clean (111) facet of Cu, (cyclopentadienyl)tris(dimethylamido)hafnium adsorbed on a full inhibitor layer of isopropanol (bound by iPrOH → C3H7O* + ½ H2; 3.4 per nm²), less one molecule per cell,, in-plane cell area 1.48 nm² by r2SCAN+rVV10 => shortest distance from the molecule's H to the surface's Cu 2.64 Å, precursor Hf height above the top non-hydrogen atom of the undisturbed layer 2.4 Å, net Bader charge of the adsorbed molecule -0.03 e